DFT results

[PBE] BiSbSe₃, ultrathin sheet: m_h* (harmonic average over directions) = 0.639 m0
[LDA] monoclinic Cl₂NbS₂ (C2/m, #12), -2.4% [100] uniaxial strain (remark: doubtful): m_h* (harmonic average over directions) = 1.884 m0
[LDA] cubic antiperovskite ClNa₃O, (111) in-plane biaxial strain of -2%: m_h* (harmonic average over directions) = 1.580 m0, total energy per atom referenced to zero strain = 3.050 meV per atom, ⟨σ_∥⟩ (tension positive) = -1.565 GPa
[PBE] orthorhombic O₆Pb₂SnTi (Pmm2, #25): m_h* (harmonic average over directions) = 0.738 m0